First-principles data

Within PBEsol, ordered Ga0.8Al0.2P0.8Sb0.2 (Cm, No. 8) (remark: doubtful) is found to have a mean electron effective mass of 0.29 electron masses.
Within revPBE, In2AlPAs2 (P3m1, No. 156) is found to have a mean electron effective mass of 0.04 electron masses.
Within r²SCAN+D3(BJ), a two-dimensional structure of hexagonal GaS (3 layers thick) is found to have a mean electron effective mass of 0.52 electron masses.
Yb4Se3S (Pm-3m) was studied in r²SCAN+rVV10, where its mean electron effective mass equals 0.33 electron masses.
A two-dimensional structure of SbGaSe2S was studied in GLLB-SC, where its mean electron effective mass equals 0.37 electron masses.
Within PBE, Na3PSe4 (P-421c, No. 114) is found to have a mean electron effective mass of 0.55 electron masses.
A two-dimensional structure of ordered In0.5Ga0.5S0.25Se0.75 (Cm, No. 8) (2 layers thick) was studied in PBE+D3(BJ), where its mean electron effective mass equals 0.15 electron masses.
SnSi3O8 (Immm) was studied in mBJ, where its mean electron effective mass equals 0.39 electron masses.
Within PBE+D3(BJ), ordered ZnSe0.5Te0.5 (P3m1, No. 156) is found to have a mean electron effective mass of 0.08 electron masses.
Within r2SCAN, InGaAl4N6 (Cm) is found to have a mean electron effective mass of 0.27 electron masses.
ordered Ca0.5Ba0.5ZrO3 (Amm2, No. 38) was studied in PBEsol, where its mean electron effective mass equals 0.65 electron masses.
ordered CuBr0.75Cl0.25 (P-43m, No. 215) was studied in LDA, where its mean electron effective mass equals 0.19 electron masses.
BiSi2NbO8 (I-4m2, No. 119) was studied in PBE, where its mean electron effective mass equals 1.35 electron masses.
Within PBE, Al10As2Sb5P3 (Pm) (remark: doubtful) is found to have a mean electron effective mass of 0.26 electron masses.
Within r²SCAN+D3(BJ), a two-dimensional structure of 2H-WSSe (2 layers thick) is found to have a mean electron effective mass of 0.33 electron masses.
Within PBE, a two-dimensional structure of Hf2SnO6 is found to have a mean electron effective mass of 0.67 electron masses.
Within r²SCAN+D3(BJ), ordered Na0.5Li0.5Ta0.75Nb0.25O3 (R3, No. 146) (remark: doubtful) is found to have a mean electron effective mass of 1.18 electron masses.
CsKH2F4 (I422) was studied in PBEsol, where its mean electron effective mass equals 0.52 electron masses.
ZrSnGe4Si2O16 (Cm) was studied in PBEsol, where its mean electron effective mass equals 0.32 electron masses.
Within PBEsol, InVC2 (P63mc) is found to have a mean electron effective mass of 0.78 electron masses.
A sheet of Al2SeS (P63mc) (1 layer) was studied in PBE+D3 (remark: doubtful), where its mean electron effective mass equals 0.55 electron masses.
Al3AsP2O12 (C2) was studied in r2SCAN, where its mean electron effective mass equals 0.82 electron masses.
In2SiGeO7 (Cm, No. 8) was studied in LDA, where its mean electron effective mass equals 0.31 electron masses.
Within PBEsol, BaHfS3 (Pnma) is found to have a mean electron effective mass of 0.27 electron masses.